Within rev-vdW-DF2, SiCl/C54-TiSi2(131) (Si/Ti-terminated, axis convention a < b < c) (remark: this method missed its lab check; some starts fell apart, so it may be short-lived) is found to have a formation energy (against SiH4(g), HCl(g) and H2(g)) of -1.82 eV.

An H atom (neighbours Zn at 1.70 Å (which has 4 O), Zn at 1.93 Å (4 O), In at 2.04 Å (5 O); nearest O at 2.71 and 2.78 Å) at an O vacancy holding one H (charge +1; as H on metal; the missing O was bonded to 2 In and 2 Zn; nearest metals Zn at 1.7 Å, Zn at 2.0 Å, In at 2.1 Å, In at 3.0 Å and In at 3.5 Å) in a-InGaZnO4 cooled at a rate of 270 × 10¹² K/s was studied in r²SCAN (remark: such values missed their lab check, which had only other elements; a learned potential made the glass), where its quadrupole coupling C_Q of ²H equals 0.045 MHz and its field-gradient asymmetry η equals 0.81.

O-vacancy defect near the interface of an amorphous Al2O3 film on amorphous InGaZnO4 (2.0 Å into the amorphous Al2O3 from interface 1, total charge +2, reaction: H in the O vacancy + H on a nearby anion → the vacancy + H2) was studied in HSE (remark: one path at one site in one model; not checked against measurements), where its forward barrier equals 1.55 eV, its reverse barrier equals 0.42 eV and its reaction energy (final less initial state) equals 1.13 eV.

O-vacancy defect near the interface of an amorphous HfO2 film on amorphous In3GaZn2O8 (6.4 Å into the amorphous In3GaZn2O8 from interface 1, total charge +1, reaction: H in the O vacancy → the vacancy + H on a nearby anion) was studied in HISS (remark: one path at one site in one model; not checked against measurements), where its forward barrier equals 1.39 eV, its reverse barrier equals 0.74 eV and its reaction energy (final less initial state) equals 0.65 eV.

Within ωB97M-V//ωB97X-D3(BJ), the gas-phase dissociative ionization e⁻ + Zr(NH2)(NMe2) → Zr(NMe2)⁺ (rearranged) + NH2 + 2 e⁻ (remark: not checked against measurements; a ground state's spin is unsure; spin-contaminated) is found to have a thermochemical threshold energy at 0 K of 9.99 eV.

Within harmonic transition-state theory on rev-vdW-DF2, C2H6* dissociation to 2 CH3* on the Al/Sc termination of Al3Sc(111) (remark: this method missed its lab check on barriers) is found to have a log10 of the forward rate constant in s⁻¹ (200 °C) of -13.4, a log10 of the forward rate constant in s⁻¹ (300 °C) of -8.7, a log10 of the forward rate constant in s⁻¹ (400 °C) of -5.4, a log10 of the backward rate constant in s⁻¹ (300 °C, per site at unit coverages) of -7.1 and a log10 of the reaction probability per collision from the gas (300 °C) of -20.7.

[SnF3(H2O)3]+ in water (octahedral, singlet) was studied in B3LYP-D4/C-PCM with no outer waters, where its highest harmonic wavenumber equals 3756 cm-1.

Within r²SCAN, a Ga atom (bonded to 4 O; 2.72 Å from the defect) at an O vacancy (charge 0; the missing O was bonded to 1 In and 2 Ga; nearest metals Ga at 1.6 Å, In at 1.6 Å, Ga at 2.7 Å, Ga at 3.0 Å and In at 3.2 Å) in a-InGaO (In:Ga = 1:1) (remark: not checked against measurements; a learned potential made the glass; with the core hole its sign may differ) is found to have an initial-state Ga 1s binding-energy shift (relative to its element's mean in the defect-free film) of 0.18 eV and an initial-state Ga 1s binding-energy shift (relative to the same atom without the defect) of 0.36 eV.

Within ωB97M-V//r2SCAN+rVV10, AsH3 adsorbed on α-quartz SiO2(0001) with 9.7 geminal silanols per nm² (coverage 0.70 per nm², intact) (remark: the same calculation in r2SCAN+rVV10 missed its lab check) is found to have an adsorption energy (negative if bound) of -0.25 eV.

Within HSE06 + one-dimensional multiphonon theory, a Ga–vacancy defect pair (GaSi–VSi) in zinc blende SiGe (#216) (an ordered alloy, net spin 0 μB at charge -1 and 1 μB at charge -2) (remark: the same atoms are lower as another defect; the spin is unsure; the pair isn't bound at some charges; from an extrapolated curve; other routes probably dominate; such values missed their lab check badly, and real capture can be far faster) is found to have a direct multiphonon capture cross-section at 300 K (electron capture at charge -1) of 1.9e-18 cm², a direct multiphonon capture cross-section at 150 K (electron capture at charge -1) of 2.6e-20 cm², a direct multiphonon capture cross-section at 450 K (electron capture at charge -1) of 1.1e-17 cm², a direct multiphonon capture coefficient at 300 K (electron capture at charge -1) of 4e-11 cm³/s and an activation energy of the capture cross-section near 300 K (electron capture at charge -1) of 0.13 eV.

C on O's site with added H near the interface of amorphous SiO2 on amorphous InGaZnO4 (model 2) (1.7 Å into the amorphous SiO2 from interface 1) was studied in r²SCAN (remark: one site in one model; the passivant doesn't stay bonded at the defect; includes a wider rearrangement of the stack; the same calculation in HSE06 missed its lab check), where its transition level above valence band of amorphous InGaZnO4 (+3/+1) equals 0.43 eV.

Within r2SCAN (VASP), Pd on Al's site at the intrinsic stacking fault on (111) in Al (#225) is found to have a Bader charge of Pd (on the site nearest the fault plane) of -2.0 e, a shortest Pd-Al distance (on the site nearest the fault plane) of 2.730 Å, a displacement of Pd off its site (on the site nearest the fault plane) of 0.08 Å, a Bader charge of Pd (far from the fault) of -2.0 e, a shortest Pd-Al distance (far from the fault) of 2.789 Å and a displacement of Pd off its site (far from the fault) of 0.00 Å.

Within DFT-LDA, In,Nb-codoped polar orthorhombic HfO2 (Pca2₁) with 3.12% In and 3.12% Nb on the cation sites (stress-free, one quasi-random Hf30InNbO64 cell) (remark: not checked against measurements) is found to have a mean optical permittivity of 5.22.

Within HSE06 on r2SCAN+rVV10 geometries, antipolar o-HfO2 (Pbca) with 9.38% Sr cation substitution compensated by 4.69% vacancies on the O sublattice (stress-free, one quasi-random Hf29Sr3O61 cell) (remark: not checked against measurements) is found to have a calculated band gap (counting any defect levels) of 5.58 eV.

A Pd-for-Si substitution (PdSi) in 4H-SiC (#186) (on the hexagonal site of Si, net spin 2 μB at charge 0 and 3 μB at charge -1) was studied in HSE (remark: such values missed their lab check), where its relaxation energy (charge 0, from the geometry of charge -1) equals 0.28 eV, its Huang Rhys factor (charge 0, from the geometry of charge -1) equals 3.9, its effective phonon energy (charge 0, along the 0/-1 configuration coordinate) equals 60 meV, its relaxation energy (charge -1, from the geometry of charge 0) equals 0.29 eV, its Huang Rhys factor (charge -1, from the geometry of charge 0) equals 4.0 and its effective phonon energy (charge -1, along the 0/-1 configuration coordinate) equals 63 meV.

An In atom (bonded to 5 O; 2.32 Å from the defect) at an O vacancy (charge +2; the missing O was bonded to 4 In; nearest metals In at 2.0 Å, In at 2.2 Å, In at 2.3 Å, In at 3.0 Å and Ga at 3.2 Å) in amorphous In-Ga oxide (In:Ga = 3:1) was studied in r²SCAN (remark: such values missed their lab check, which had only other elements; a learned potential made the glass), where its quadrupole coupling C_Q of ¹¹⁵In equals 162 MHz and its field-gradient asymmetry η equals 0.49.

Within ωB97M-V//ωB97X-D3(BJ), the gas-phase ion-pair formation e⁻ + GeMe3(O2CH) → GeMe2(O2CH)⁺ + CH3⁻ + e⁻ (remark: not checked against measurements) is found to have a thermochemical threshold energy at 0 K of 9.45 eV.

Within collision theory for hard spheres 5 Å across, the gas-phase abstraction pathway from IrF6 + SiH3 to IrF5 + SiH3F (remark: not checked against measurements; no saddle was found, and the real rate may be far lower; one step's saddle wasn't found in DFT) is found to have a log10 of an upper bound on the rate constant in cm³ molecule⁻¹ s⁻¹ (100 °C, high-pressure limit) of -9.4, a log10 of an upper bound on the rate constant in cm³ molecule⁻¹ s⁻¹ (200 °C, high-pressure limit) of -9.3, a log10 of an upper bound on the rate constant in cm³ molecule⁻¹ s⁻¹ (300 °C, high-pressure limit) of -9.3 and a log10 of an upper bound on the rate constant in cm³ molecule⁻¹ s⁻¹ (400 °C, high-pressure limit) of -9.3.

BHOC(CF3)(CHC(CF3)(O))_ad → hfac_ad + BH_ad at the iridium (111) surface (hfac: hexafluoroacetylacetonate) was studied in r2SCAN+rVV10//rev-vdW-DF2 (remark: not checked against measurements), where its reaction energy (each species adsorbed separately) equals 0.02 eV.

Within RPBE//rev-vdW-DF2, Mo(cyclo[CCHCHCHCH])Cp adsorbed on Si-terminated Mo3Si(110) (remark: the same calculation in rev-vdW-DF2 missed its lab check) is found to have a formation energy (against Mo(s), CH4(g) and H2(g)) of 12.63 eV.

The reaction Hf* + 4 F* + 2 Ga(NMe2)3(g) → Hf vacancy + HfF2(NMe2)2(g) + 2 GaF(NMe2)2(g) at a top Hf atom (originally bonded to 5 F and 1 O) on amorphous HfO2 with 6.7 F/nm² (1.19 nm² cell) was studied in rev-vdW-DF2//r2SCAN+rVV10 (remark: r2SCAN+rVV10 missed its lab check on which materials etch; one patch of a glass that a learned potential made; the surface is metastable, as it has a lower form), where its overall reaction energy per atom removed equals 4.18 eV.

BuOH adsorbed on bare θ-TaN(0001), ending in Ta (coverage 1.12 per nm², intact) was studied in rev-vdW-DF2 (remark: the same calculation in r2SCAN+rVV10 missed its lab check; the surface is metastable, as it has a lower form; at best metastable, as a reacted form is lower in r2SCAN+rVV10), where its adsorption energy (negative if bound) equals -1.21 eV.

Within r²SCAN, an In atom (bonded to 6 O; 3.96 Å from the defect) at an O vacancy (charge 0; the missing O was bonded to 2 In and 1 Ga; nearest metals In at 1.7 Å, In at 1.9 Å, Ga at 2.3 Å, In at 3.3 Å and In at 3.7 Å) in a-In–Ga–Zn–O with cation ratio In:Ga:Zn = 3:1:2 (remark: such values missed their lab check, which had only other elements; a learned potential made the glass; it may ionize in a larger cell) is found to have a quadrupole coupling C_Q of ¹¹⁵In of -199 MHz and a field-gradient asymmetry η of 0.64.

interstitial H atom in the vicinity of the a-Al2O3/a-InGa3Zn2O8 interface (1.4 Å into the amorphous InGa3Zn2O8 from interface 2, bonded to 1 O at charge +1, bonded to 2 Ga at charge -1) was studied in HISS (remark: one site in one model; one charge is only metastable; the glass itself may hold the carrier; the same calculation in HSE06 missed its lab check), where its transition level above valence band of amorphous InGa3Zn2O8 (+1/-1) equals 4.32 eV.